Calculated properties

CdLi₂GeS₄ (space group Pmn2₁)
functional: GGA-PBE
conduction-band effective mass: 0.28 mₑ

AgCuAl2O4 (space group P-6m2)
functional: GGA-PBE
conduction-band effective mass: 0.65 mₑ

MoSeTe (space group P-3m1), sheet, 2 layers
functional: rev-vdW-DF2
conduction-band effective mass: 0.61 mₑ

Al₂Sc₃N₅ (space group C2/m)
functional: GGA-PBE
conduction-band effective mass: 0.34 mₑ

WS2 (space group P63/mmc), sheet, 1 layer
functional: DFT-LDA
conduction-band effective mass: 0.31 mₑ

WMoPb₂O₈ (space group I-4)
functional: WC
conduction-band effective mass: 1.10 mₑ

K₃RbSe₂Br₆Cl₆ (space group R3m)
functional: r2SCAN+D3(BJ)
remark: doubtful
conduction-band effective mass: 0.44 mₑ

PbS, sheet
functional: GGA-PBE
conduction-band effective mass: 8.03 mₑ

2H-SnS₂, two-dimensional structure, 4-layer slab
functional: r2SCAN+D3(BJ)
conduction-band effective mass: 0.40 mₑ

BiSbSTe2 (space group C2/m)
functional: GGA-PBEsol
conduction-band effective mass: 0.15 mₑ

KNaTaNbO6 (space group R3m)
functional: optB86b-vdW
conduction-band effective mass: 0.53 mₑ

Ga₂AlInSb₄ (space group Pmm2)
functional: r²SCAN
conduction-band effective mass: 0.03 mₑ